First-principles data

| Crystal | Symmetry | Functional | Reflection dip wavelength λ_dip [nm] | dip reflectivity R_dip [%] |
|---|---|---|---|---|
| Sc6Au5 | Immm | r2SCAN | 510 | 29 |
| MgZrZn10 | Pmmm | r2SCAN | 540 | 57 |
| SrAl2Si2 | P63/mmc | r2SCAN | 740 | 39 |
| YNbSn | P4/nmm | r2SCAN | 620 | 48 |
| La2Pd3Au | Fmmm | r2SCAN | 730 | 45 |
| Re6CoPd | P-6m2 | r2SCAN | 600 | 55 |
| Sc2Au4Al3 | Cmce | r2SCAN | 470 | 44 |
| BiPd2O4 | P-1 | r2SCAN | 420 | 28 |